DFT results

[scalar-relativistic r2SCAN] single gas-phase pair of neutral B and Te atoms, pair potential normalized to the Coulomb repulsion of the bare nuclei, lowest electronic state obtained (remark: not checked against measurements): φ(r = 1.6 Å) = -0.000621, φ(r = 1.8 Å) = -0.00185
[scalar-relativistic r2SCAN] single gas-phase pair of neutral O and Re atoms, pair potential normalized to the Coulomb repulsion of the bare nuclei, lowest electronic state obtained (remark: not checked against measurements): φ(r = 0.5 Å) = 0.0509, φ(r = 0.6 Å) = 0.0332, φ(r = 0.7 Å) = 0.0212
[scalar-relativistic r2SCAN] single gas-phase pair of neutral Ca and Rh atoms, pair potential normalized to the Coulomb repulsion of the bare nuclei, lowest electronic state obtained (remark: not checked against measurements): φ(r = 0.6 Å) = 0.0418, φ(r = 0.7 Å) = 0.0285, φ(r = 0.8 Å) = 0.0188, φ(r = 0.9 Å) = 0.0124, φ(r = 1 Å) = 0.00833, φ(r = 1.1 Å) = 0.00558
[scalar-relativistic r2SCAN] single gas-phase pair of neutral K and Ga atoms, pair potential normalized to the Coulomb repulsion of the bare nuclei, lowest electronic state obtained (remark: not checked against measurements): φ(r = 0.2 Å) = 0.258, φ(r = 0.25 Å) = 0.197, φ(r = 0.3 Å) = 0.153, φ(r = 0.35 Å) = 0.121, φ(r = 0.4 Å) = 0.0985, φ(r = 0.45 Å) = 0.0815
[scalar-relativistic r2SCAN] single gas-phase pair of neutral Lu and Ir atoms, pair potential normalized to the Coulomb repulsion of the bare nuclei, lowest electronic state obtained (remark: not checked against measurements; lacks spin-orbit coupling, which matters here): φ(r = 1.1 Å) = 0.00221, φ(r = 1.2 Å) = 0.00144, φ(r = 1.3 Å) = 0.000914, φ(r = 1.4 Å) = 0.000557, φ(r = 1.5 Å) = 0.000313, φ(r = 1.6 Å) = 0.000147
[scalar-relativistic r2SCAN] single gas-phase pair of neutral Y and Te atoms, pair potential normalized to the Coulomb repulsion of the bare nuclei, lowest electronic state obtained (remark: not checked against measurements): φ(r = 0.8 Å) = 0.0166, φ(r = 0.9 Å) = 0.0118, φ(r = 1 Å) = 0.00861, φ(r = 1.1 Å) = 0.00643, φ(r = 1.2 Å) = 0.00480, φ(r = 1.3 Å) = 0.00356
[scalar-relativistic r2SCAN] single gas-phase pair of neutral Rb and Tc atoms, pair potential normalized to the Coulomb repulsion of the bare nuclei, lowest electronic state obtained (remark: not checked against measurements; r2SCAN's free Tc atom has a configuration that isn't the lowest in CCSD(T)): φ(r = 1.6 Å) = 0.00104, φ(r = 1.8 Å) = 0.000480, φ(r = 2 Å) = 0.000234, φ(r = 2.2 Å) = 0.000112, φ(r = 2.4 Å) = 3.71e-05, φ(r = 2.6 Å) = -2.07e-05
[scalar-relativistic r2SCAN] single gas-phase pair of neutral N and Sb atoms, pair potential normalized to the Coulomb repulsion of the bare nuclei, lowest electronic state obtained (remark: not checked against measurements): φ(r = 0.45 Å) = 0.0889, φ(r = 0.5 Å) = 0.0733, φ(r = 0.6 Å) = 0.0497, φ(r = 0.7 Å) = 0.0342, φ(r = 0.8 Å) = 0.0241, φ(r = 0.9 Å) = 0.0173
[scalar-relativistic r2SCAN] single gas-phase pair of neutral Pd and Lu atoms, pair potential normalized to the Coulomb repulsion of the bare nuclei, lowest electronic state obtained (remark: not checked against measurements): φ(r = 1.4 Å) = 0.000867, φ(r = 1.5 Å) = 0.000523, φ(r = 1.6 Å) = 0.000285, φ(r = 1.8 Å) = 9e-06, φ(r = 2 Å) = -0.000118, φ(r = 2.2 Å) = -0.000171
[scalar-relativistic r2SCAN] single gas-phase pair of neutral Br and I atoms, pair potential normalized to the Coulomb repulsion of the bare nuclei, lowest electronic state obtained (remark: not checked against measurements): φ(r = 0.7 Å) = 0.0243, φ(r = 0.8 Å) = 0.0169, φ(r = 0.9 Å) = 0.0119, φ(r = 1 Å) = 0.00854, φ(r = 1.1 Å) = 0.00628, φ(r = 1.2 Å) = 0.00464
[scalar-relativistic r2SCAN] single gas-phase pair of neutral S and Os atoms, pair potential normalized to the Coulomb repulsion of the bare nuclei, lowest electronic state obtained (remark: not checked against measurements; lacks spin-orbit coupling, which matters here): φ(r = 1.6 Å) = 0.000142, φ(r = 1.8 Å) = -0.000328, φ(r = 2 Å) = -0.000526
[scalar-relativistic r2SCAN] single gas-phase pair of neutral Co and Kr atoms, pair potential normalized to the Coulomb repulsion of the bare nuclei, lowest electronic state obtained (remark: not checked against measurements): φ(r = 0.6 Å) = 0.0377, φ(r = 0.7 Å) = 0.0257, φ(r = 0.8 Å) = 0.0171